Computed values

Task: estimate the r2SCAN+rVV10 result for a neutral Sb atom on Si's site in H-passivated Si(001)-2×1 (simulation cell of area 2.36 nm²).
Answer: mean length of the Sb atom's bonds to the host (in the second atomic layer) 2.61 Å and mean length of the Sb atom's bonds to the host (in the top atomic layer, without that site's H) 2.63 Å